hexagonal NbB₂, Er substituting for Nb (ErNb), substitution level 1/8 by r²SCAN+SOC → electronic density of states near the Fermi level (within about 0.4 eV) 0.322 states/eV per atom, total magnetization of the cell 2.565 μ_B, largest local spin magnetic moment μ_spin 2.701 μ_B, magnitude of the largest atomic orbital magnetic moment 0.867 μ_B
ScZrIn in I4mm, (100) surface, 4.9 Å film by MACE-MPA-0 (machine-learned potential) → surface energy σ 1.4 J/m2
Sr₂Pt₅Ag₅ in Pmmm, Cu substituting for Ag (CuAg) (12-fold site), substitution level 1/10 by HSE06 → electronic density of states near the Fermi level (within about 0.4 eV) 0.271 states/eV per atom
TaNi in P4/nmm by r²SCAN+rVV10 → average volume per atom 14 Å^3/atom
Sr₂MgV₂O₈ in R3̄m by r2SCAN (remark: doubtful) → mh* (harmonic average over directions) 1.847 m₀
A15 V₃Ir, Au substituting for Ir (Au_Ir), substitution level 1/8 by MS1 (remark: doubtful: it includes the strain energy of another functional's geometry) → substitution energy 1.5 eV
LaNiCuSi₂ in P4/nmm by r2SCAN → average volume per atom 17 Å^3/atom
Ti2MoC3 in Pnma, Sc substituting for Ti (site 1 of 2), 1 in 16 by r2SCAN → electronic density of states near the Fermi level (within about 0.4 eV) 0.307 states/eV per atom
La₂InGe in Amm2, (010) facet, d_slab = 9.2 Å by MACE-MPA-0 (machine-learned potential) → surface energy σ 0.9 J/m2
BeCdSe2 in Pmn21 by PBEsol → frequency of the lowest Γ-point optical mode (negative values denote imaginary frequencies) 38.16 cm⁻¹
ThTlAuSeS2 in Cmcm by PBEsol → mh* (harmonic average over directions) 0.703 m₀, median optical transition energy 4.101 eV, formation energy referenced to the Cmcm phases of ThTlAuSe₃ and ThTlAuS₃ 2.004 meV per atom
HfZrTiS₂Se₄ in P1̄ by rVV10 → average volume per atom 24 Å^3/atom
LaAlTa₂O₈ in Cm, neutral Ta monovacancy (VTa) (site 1 of 2), calculated in a cell of 24 atoms by GW (G0W0@r²SCAN) → calculated largest energy gap near the Fermi level 2.906 eV, calculated energy of the lowest unoccupied state relative to the highest occupied state 2.041 eV
RbMgBi in P4/nmm, (100) facet, d_slab = 12.4 Å by r2SCAN → E_vac − E_VBM 3.4 eV
Ra₂MgF₆ in I4/mmm, (100) facet, d_slab = 8.2 Å by SOGGA → electron affinity χ 1.5 eV
MgC₂ in P4₂/mnm, (110) facet, d_slab = 5.5 Å by r2SCAN → calculated bandgap energy 3.5 eV
Heusler Co₂MnGa in Fm3̄m, Al substituting for Ga (AlGa), substitution level 1/8 by PBEsol → lattice parameter a 5.632 Å, average distance from the impurity site to the 8 nearest atoms 2.433 Å, ΔV/V (per-atom volumes) -0.047 %
SrPdNiGa5 in Imm2, (010) surface, 10.7 Å film by PBEsol → work function 4.0 eV
Ir₂Co in C2/m, (100) facet, d_slab = 4.7 Å by r²SCAN+rVV10 → work function 5.1 eV
Ba₅Sb₄ in Cmce, (001) facet, d_slab = 18.0 Å by HSE06 → mean nearest-neighbor separation 3.331 Å, distance between the top and bottom atomic planes of the slab 16.18 Å, shortest interatomic contact 2.855 Å
HfMnO4 in P2/c, (010) surface, 15.4 Å film by r2SCAN (remark: not the ground state) → total magnetic moment per atom 0.5 μ_B/atom
Y₂Pt₃AlGe₄ in P4̄m2, In substituting for Ge (InGe) (site 3 of 3), substitution level 1/16 by r²SCAN+SOC (remark: doubtful) → electronic density of states near the Fermi level (within about 0.4 eV) 0.296 states/eV per atom
BaGe₂Sb₂ in C2/m by SevenNet-0 (machine-learned potential) → GH 9.16 GPa, E_VRH 24.74 GPa, VRH Poisson's ratio 0.351, longitudinal sound speed in the polycrystalline material 2.688 km/s, polycrystalline transverse sound velocity 1.290 km/s, θD from the mean sound velocity 136.4 K
Cu2HgGeS4 in Fmm2 by B3LYP → calculated bandgap energy 1.5 eV; vs observed: Cu2HgGeS4 (high-temperature orthorhombic, Pmn21): band gap = 1.6 eV